[LDA] monoclinic CdAs4 (P2_1/c, No. 14): average DOS within approximately ±0.4 eV of the Fermi level = 0.122 states/eV per atom